At the PBEsol level, Ta3Co2Cu in P4/mmm shows a mean atomic volume of 13.9 Å3/atom. According to r2SCAN, TaGeW2Si2 in Amm2 has a mean atomic volume of 15.0 Å3/atom.